DFT results

1. monoclinic Pd2(SeO3)(TeO3) in Pm: r2SCAN+rVV10 density 5.65 g/cm3, energy above the lowest-energy combination of other phases 44 meV atom⁻¹, cohesive energy per atom 3.87 eV per atom
2. tetragonal lanthanum protactinium oxide (LaPaO4) in P4/mmm: DFT-r2SCAN density 8.56 g/cm3, energy above the lowest-energy combination of other phases 40 meV atom⁻¹, cohesive energy per atom 7.53 eV per atom
3. orthorhombic thulium aluminum oxide (TmAlO3) in Pnma: DFT-r2SCAN density 8.18 g/cm3, energy above the lowest-energy combination of other phases 0 meV atom⁻¹
4. rhombohedral palladium sulfide (Pd3S8) in R-3: r2SCAN+rVV10 density 4.82 g/cm3, energy above the lowest-energy combination of other phases 34 meV atom⁻¹, cohesive energy per atom 3.70 eV per atom, total density of states (TDOS) at EF 0.39 per eV per atom
5. rhombohedral barium rhodium oxide (Ba3Rh2O9) in R-3c: DFT-r2SCAN density 6.31 g/cm3, energy above the lowest-energy combination of other phases -16 meV atom⁻¹, cohesive energy per atom 4.84 eV per atom
6. orthorhombic CaSc2O3F in Cmcm: DFT-PBEsol density 3.92 g/cm3, energy above the lowest-energy combination of other phases 78 meV atom⁻¹, total density of states (TDOS) at EF 0.32 per eV per atom
7. tetragonal calcium platinum silicide (Ca4Pt2Si) in P4/mmm: DFT-r2SCAN density 5.53 g/cm3, cohesive energy per atom 4.20 eV per atom, total density of states (TDOS) at EF 0.419 per eV per atom
8. cubic rubidium thorium titanium oxide (RbThTi2O6) in Pm-3m: DFT-r2SCAN density 6.93 g/cm3, energy above the lowest-energy combination of other phases 97 meV atom⁻¹, cohesive energy per atom 6.58 eV per atom, total density of states (TDOS) at EF 0.22 per eV per atom
9. trigonal SnGeO3 in P-31c: DFT-r2SCAN density 5.15 g/cm3, cohesive energy per atom 4.80 eV per atom
10. tetragonal Ta5Re2Pt2 intermetallic in I4/mmm: DFT-r2SCAN density 18.50 g/cm3, energy above the lowest-energy combination of other phases 30 meV atom⁻¹, cohesive energy per atom 7.89 eV per atom, total density of states (TDOS) at EF 0.31 per eV per atom
11. cubic SrVO3: DFT-r2SCAN density 5.47 g/cm3, cohesive energy per atom 6.02 eV per atom, total density of states (TDOS) at EF 0.275 per eV per atom
12. orthorhombic lithium nickel manganese oxide (LiNi2MnO4) in Cmmm: r2SCAN+U density 5.54 g/cm3, energy above the lowest-energy combination of other phases 29 meV atom⁻¹